First-principles data

[DD-PBE0 on HSE06 geometries] 4H-SiC [P63mc], Cl on C's site next to interstitial H, 4H polytype, charge +1, spin 1/2, on the quasi-cubic site of C, about C1 symmetry, nucleus: C with 4 Si at 1.83 to 1.90 Å, 1.83 Å from the atom with the most spin: carbon-13 contact hyperfine coupling = 32.3 MHz, dipolar part of the ¹³C hyperfine interaction, (A∥ − A_iso)/2 = 1.72 MHz, atomic spin population (Voronoi partitioning) = 0.030 electrons
[HSE06] carbon (C) [Fd-3m], hydrogen interstitial defect, charge 0, spin 1/2, about D3d symmetry, nucleus: C with 4 C at 1.48 to 1.55 Å, 1.48 Å from the atom with the most spin, mean of 6 alike: carbon-13 contact hyperfine coupling = -16.3 MHz, dipolar part of the ¹³C hyperfine interaction, (A∥ − A_iso)/2 = 0.63 MHz, atomic spin population (Voronoi partitioning) = -0.005 electrons, PAW-sphere s spin population of the atom = -0.003 electrons, spin-up minus spin-down p occupation in the atom's PAW sphere = -0.011 electrons